Simulation summary

In the lab, In0.5Ga0.5As (alloy, F-43m) shows a band gap of 0.72 eV (polycrystal, 300 K, direct, n = 5e16 to 2.5e18 cm-3, photoconductivity). r²SCAN predicts that CuAu-I ordered In0.5Ga0.5As (+3% [110] uniaxial strain) has a calculated band gap of 0.15 eV.
r²SCAN gives LiBiZr2O6 (P4/mmm, no. 123) a mean electron mass of 0.47 m_e.